DFT results

compound, space group, system, method, remark, result
cubic Si (elemental silicon), Fd-3m, "germanium replacing silicon at the Frank partial dislocation bordering an inserted extra plane, Burgers vector 1/3⟨111⟩, line along ⟨110⟩, fault plane (111), core structure: 5/7 ring, with every atom fourfold, one defect per 15.4 Å of line", r2SCAN, this method missed its lab check, "dislocation binding energy of the defect with charge 0, positive if attractive 0.13 eV"
gaseous Y(MeCp)2⁺, -, "singlet, cation of: bis(methylcyclopentadienyl)yttrium", ωB97X-D3(BJ), -, Hirshfeld charge on Y 0.85 e; least positive Hirshfeld charge on one methylcyclopentadienyl ligand 0.07 e; most positive Hirshfeld charge on one methylcyclopentadienyl ligand 0.08 e
SiO₂/Si(001), -, O atom (bonded to 1 P at 1.61 Å and 1 Si at 1.61 Å with an angle of 173°; bonded to the added P; 3.8 Å into the amorphous SiO2 from the interface) at a Si dangling bond (backed by three O) with P in place of the Si (charge 0; 3.1 Å into the amorphous SiO2 from the interface) in a stack, PBEsol ΔSCF on HSE06 geometries, atoms' shifts narrowly missed their lab check; one small model of the interface, "O 1s chemical shift from the average binding energy in the bulk-like region of the amorphous SiO₂ in the absence of the defect -0.13 eV; initial-state component of the O 1s binding-energy shift, referenced to the average peak position inside the pristine a-SiO₂ 0.27 eV; final-state shift ΔE_FS(O 1s) vs. the mean line inside a-SiO₂ without the defect -0.40 eV"
monoclinic ordered Hf₀.₅Zr₀.₅O₂, Pc, "gallium–vacancy defect pair (Ga_{Hf}–V_{O}), polar orthorhombic phase, Hf and Zr in alternate (001) planes, charge -1, on the O site with 2 Hf at 2.04 to 2.14 Å and 1 Zr at 2.17 Å, atom: Hf with 6 O at 2.01 to 2.24 Å, 2.2 Å from the defect", r²SCAN ΔSCF, "such values missed their lab check, which had only other elements; the frozen core may make Hf's shifts 10 to 20% too large", Hf 4f binding energy shift with respect to the pristine bulk -0.20 eV; Hf 4f initial-state CLS vs. defect-free bulk -0.01 eV; final-state contribution to the Hf 4f core-level shift relative to the perfect crystal -0.19 eV